First-principles data

Calculations on Sn on Hf's site next to a vacancy of O in monoclinic HfO2 [P21/c] (charge +1, spin 1/2, on the O site with 3 Hf at a mean 2.08 Å, about C1 symmetry, nucleus: Hf with 6 O at 2.01 to 2.21 Å, 3.38 Å from the atom with the most spin) with PBEsol on HSE06 geometries (remark: this charge is never the stable one; the isotropic part lacks core polarization) yield an isotropic ¹⁷⁷Hf hyperfine coupling a of 17.5 MHz and an axial ¹⁷⁷Hf hyperfine coupling b (A∥ = a + 2b) of 1.53 MHz.